Compound & Space group & Case & Method & Remark & Specific surface energy [J/m^2] \\
\hline
(110)-oriented LiInF3 surface & P-1, no. 2 & 8.8 Å thick film & r2SCAN meta-GGA & doubtful: it includes the strain energy of another functional's geometry & 0.83 \\
CuIrS2 & R-3m & (11-20) surface, 7.1 Å film & r²SCAN+SOC & - & 1.03 \\
(11-20)-oriented InGaAlAs3 surface & P3m1, no. 156 & 8.2 Å thick film & DFT (PBEsol) & - & 0.63 \\
CaAg2GaS4 & I-42m & (100) surface, 10.2 Å film & HISS & doubtful: it includes the strain energy of another functional's geometry & 0.42 \\
(11-20)-oriented MgLa2HfO6 surface & R-3, no. 148 & 5.7 Å thick film & vdW-DF-C09 & doubtful: it includes the strain energy of another functional's geometry & 1.43 \\
(101)-oriented AcZnAsO surface & P4/nmm, no. 129 & 7.6 Å thick film & MACE-MPA-0 (machine-learned potential) & - & 0.72 \\
(010)-oriented BaPt2GeBi surface & P21/m, no. 11 & 9.3 Å thick film & HSE06 hybrid DFT & doubtful: it includes the strain energy of another functional's geometry & 0.66 \\
(100)-oriented ThZn4 surface & I4/mmm, no. 139 & 8.4 Å thick film & r2SCAN meta-GGA & - & 1.45 \\